First-principles data

According to ωB97M-V//PBE0-D3(BJ), the gas-phase reaction Pt(CO)3(py) → Pt(CO)2(py) + CO (py: pyridine) (remark: not checked against measurements) has a BDE_298 of 55.7 kJ/mol, a ΔG_rxn at 298 K and 1 bar of 13 kJ/mol, a ΔG_rxn at 500 K and 1 bar of -18 kJ/mol and a ΔG_rxn at 700 K and 1 bar of -49 kJ/mol. According to PBE0-D3(BJ), the gas-phase reaction WO(NMe2)4 → WO(NMe2)3 + NMe2 (remark: not checked against measurements) has a BDE_298 of 203.0 kJ/mol and a ΔrS(298 K, 1 bar) of 206 J/(mol K). According to ωB97M(2)//PBE0-D3(BJ), the gas-phase reaction In(nBu)Cl2 → InCl2 + nBu (remark: not checked against measurements) has a BDE_298 of 258.5 kJ/mol. According to PBE0-D3(BJ), the gas-phase reaction SnMe3Br → SnMe2Br + Me has a BDE_298 of 278.8 kJ/mol and a ΔrS(298 K, 1 bar) of 165 J/(mol K). At the PBE0-D3(BJ) level, the gas-phase reaction Zr(NMe2)3(NEtMe) → Zr(NMe2)3 + NEtMe (remark: not checked against measurements) shows a BDE_298 of 352.5 kJ/mol and a ΔrS(298 K, 1 bar) of 189 J/(mol K). At the ωB97M(2)//PBE0-D3(BJ) level, the gas-phase reaction GaH3(C2H4) → GaH3 + C2H4 (remark: this method missed its lab check; a ligand is only loosely held) shows a BDE_298 of 35.3 kJ/mol. According to ωB97M-V//PBE0-D3(BJ), the gas-phase reaction SiF3(iPr-amd) → SiF3 + iPr-amd (iPr-amd: N,N'-diisopropylacetamidinato) (remark: not checked against measurements) has a BDE_298 of 472.5 kJ/mol, a ΔG_rxn at 298 K and 1 bar of 412 kJ/mol, a ΔG_rxn at 500 K and 1 bar of 369 kJ/mol and a ΔG_rxn at 700 K and 1 bar of 327 kJ/mol. According to ωB97M-V//PBE0-D3(BJ), the gas-phase reaction VF → V + F (remark: a ground state's spin is unsure) has a BDE_298 of 541.1 kJ/mol, a ΔG_rxn at 298 K and 1 bar of 512 kJ/mol, a ΔG_rxn at 500 K and 1 bar of 491 kJ/mol and a ΔG_rxn at 700 K and 1 bar of 470 kJ/mol. According to PBE0-D3(BJ), the gas-phase reaction Ru(PhEt)(C4H6) → Ru(C4H6) + PhEt (C4H6: butadiene, PhEt: ethylbenzene) (remark: not checked against measurements) has a BDE_298 of 301.7 kJ/mol and a ΔrS(298 K, 1 bar) of 201 J/(mol K). At the CCSD(T)//PBE0-D3(BJ) level, the gas-phase reaction WCl5 → WCl4 + Cl (remark: spin-orbit coupling is treated only roughly) shows a BDE_298 of 259.4 kJ/mol. According to PBE0-D3(BJ), the gas-phase reaction Sb(iBu)3 → Sb(iBu)2 + iBu has a BDE_298 of 231.9 kJ/mol and a ΔrS(298 K, 1 bar) of 208 J/(mol K). According to ωB97M-V//PBE0-D3(BJ), the gas-phase reaction Nb(tBu)F4 → NbF4 + tBu (remark: not checked against measurements) has a BDE_298 of 191.7 kJ/mol, a ΔG_rxn at 298 K and 1 bar of 138 kJ/mol, a ΔG_rxn at 500 K and 1 bar of 100 kJ/mol and a ΔG_rxn at 700 K and 1 bar of 63 kJ/mol. At the r2SCAN-D4//PBE0-D3(BJ) level, the gas-phase reaction GeF3Cl → GeF3 + Cl shows a BDE_298 of 384.0 kJ/mol. According to r2SCAN-D4//PBE0-D3(BJ), the gas-phase reaction Sr(iPr-amd)2 → Sr(iPr-amd) + iPr-amd (iPr-amd: N,N'-diisopropylacetamidinato) (remark: not checked against measurements) has a BDE_298 of 378.0 kJ/mol. According to CCSD(T)//PBE0-D3(BJ), the gas-phase reaction TaEtF4 → TaEtF3 + F has a BDE_298 of 598.6 kJ/mol. At the CCSD(T)//PBE0-D3(BJ) level, the gas-phase reaction TaHF4 → TaHF3 + F shows a BDE_298 of 590.9 kJ/mol.